Simulation summary

- Fe2TiO5 [C2/c], V substituting for Ti, 1 in 4: DFT (PBEsol) ΔE_sub 2.07 eV
- Sc7CBr12 [R3], Cl substituting for Br (site 3 of 4), 1 in 24: PET-MAD-S 1.6 (machine-learned potential) ΔE_sub -0.46 eV
- tetragonal HgSe [P42/mnm], substitutional indium on the mercury site, 1 in 16: DFT-LDA (remark: doubtful: it includes the strain energy of another functional's geometry) ΔE_sub -0.19 eV
- wolframite-type TaInO4, substitutional germanium on the tantalum site, 1 in 4: DFT (PBEsol) ΔE_sub 6.69 eV
- tetragonal Rb4Cl3Br [I4/mmm], substitutional potassium on the rubidium site (next to 2 Br and 4 Cl), 1 in 16: r2SCAN+D4 ΔE_sub 0.02 eV
- cubic Sc2O3, substitutional strontium on the scandium site (site 1 of 2), 1 in 16: r2SCAN+D3(BJ)-ATM ΔE_sub 5.42 eV
- monoclinic Y4SiAsS2 [P2/m], substitutional germanium on the silicon site, 1 in 4: r2SCAN+rVV10 ΔE_sub -0.43 eV
- InGa2Al5As8 [Cm], B substituting for Al (site 1 of 5), 1 in 10: r2SCAN meta-GGA ΔE_sub 2.40 eV
- orthorhombic SnPd2P [Pnma], substitutional arsenic on the phosphorus site, 1 in 8: r2SCAN+SOC (remark: doubtful: it includes the strain energy of another functional's geometry) ΔE_sub 0.06 eV
- cubic Sc3SiC [Pm-3m], substitutional germanium on the silicon site, 1 in 7: DFT (PBEsol) ΔE_sub -0.31 eV
- monoclinic Co4Hf3Ge4 [C2/m], substitutional titanium on the hafnium site (6-fold site), 1 in 9: DFT (PBEsol) ΔE_sub 0.41 eV
- AgCu2 [Fd-3m], Au substituting for Ag, 1 in 8: HSE06 hybrid DFT (remark: doubtful: it includes the strain energy of another functional's geometry) ΔE_sub -0.21 eV
- chalcopyrite GaCuSe2 [I-42d], substitutional tellurium on the gallium site, 1 in 8: r2SCAN+rVV10 ΔE_sub 3.31 eV
- Ru2Al3 [I4/mmm], As substituting for Ru, 1 in 10: r2SCAN meta-GGA ΔE_sub 3.05 eV
- rhombohedral InLa3O [R-3m], substitutional silicon on the indium site, 1 in 7: PET-OMAD-S (machine-learned potential) ΔE_sub 0.16 eV
- monoclinic WB [C2/c], substitutional selenium on the boron site, 1 in 14: DFT (PBEsol) ΔE_sub 5.94 eV
- hexagonal Rh3W [P63/mmc], substitutional titanium on the tungsten site, 1 in 6: PET-OMat-S (machine-learned potential) ΔE_sub -1.50 eV
- rhombohedral Ti4MgS8 [R-3m], substitutional chlorine on the sulfur site (3-fold site), 1 in 32: PET-OMat-S (machine-learned potential) ΔE_sub -0.96 eV
- tetragonal Au3PdLa2Ge4 [P-4m2], substitutional aluminum on the germanium site (site 2 of 3), 1 in 16: r2SCAN meta-GGA ΔE_sub -0.75 eV
- monoclinic ScNa3F6 [P21/c], substitutional chlorine on the fluorine site (site 1 of 3), 1 in 24: r2SCAN meta-GGA ΔE_sub 2.61 eV
- NaMnSi2O6 [C2/c], Sn substituting for Mn, 1 in 4: HSE06 hybrid DFT ΔE_sub 0.51 eV
- cubic Cu3LaO4 [Pm-3n], substitutional iron on the copper site, 1 in 12: r2SCAN meta-GGA (remark: doubtful) ΔE_sub -1.31 eV
- tetragonal NiC4N6 [P42/mnm], substitutional gallium on the nickel site, 1 in 4: HSE06 hybrid DFT (remark: doubtful: it includes the strain energy of another functional's geometry) ΔE_sub 1.96 eV
- tetragonal SnHgNa2Se4 [I-4], substitutional indium on the mercury site, 1 in 4: r2SCAN meta-GGA ΔE_sub -0.27 eV